Calculated properties

Compound	Space group	Case	Theory	Remark	Result
Nb₅Si₃ (pentaniobium trisilicide)	I4/mcm	-	optB88-vdW//rev-vdW-DF2	-	heat of formation at 298 K from harmonic phonons -0.589 eV/atom
NbF₅ + H₂O₂ → Nb(OOH)F₄ + HF (gas-phase protonolysis)	-	-	transition-state theory with Eckart tunneling on r2SCAN-D4//ωB97X-D3(BJ)	the same calculation in ωB97M-V missed its lab check on rates	base-10 logarithm of the limiting high-pressure rate constant k_∞ in cm³ molecule⁻¹ s⁻¹ at 100 °C -15.3; base-10 logarithm of the limiting high-pressure rate constant k_∞ in cm³ molecule⁻¹ s⁻¹ at 200 °C -15.0; base-10 logarithm of the limiting high-pressure rate constant k_∞ in cm³ molecule⁻¹ s⁻¹ at 300 °C -14.7; base-10 logarithm of the limiting high-pressure rate constant k_∞ in cm³ molecule⁻¹ s⁻¹ at 400 °C -14.5
NiAs-type rhodium monotelluride	-	-	r2SCAN + spin-orbit coupling + Boltzmann transport	the same calculation in r2SCAN missed its lab check	electron-phonon resistivity at 295 K along [100] 29.4 μΩ·cm; ρ_c(295 K), phonon-limited 24.9 μΩ·cm; phonon-limited electrical resistivity at 295 K, averaged over directions 27.8 μΩ·cm
dimerized 2×1 (100) surface of Si₀.₅Ge₀.₅ with one hydrogen atom chemisorbed on each dimer atom	-	band of the antisymmetric Mo-O stretch of O bonded to Mo (one mode per cell) at the reacting site after the step Si-H* + MoO2Cl2 → Si-MoO2Cl* + HCl, in-plane cell area of 1.2 nm²	r2SCAN+rVV10	not checked against measurements; this method's intensities are noisy on Si and Ge, and weak ones by twofold or more; one random arrangement of the alloy; the product may have lower forms	infrared intensity I_⊥ (per cell, field perpendicular to the surface plane) 13 km/mol